Simulation summary

crystal; system; theory; In-Br bond distance (bond that forms during the reaction) [angstrom]; In-Br Mayer bond order (bond formed by the reaction)
post-reactive complex for SiBr₄ + In(CH₃)₃ → SiBr₃CH₃ + In(CH₃)₂Br (ligand exchange, gas phase); 2S+1 = 1; ωB97X-D3(BJ); 2.52; 0.83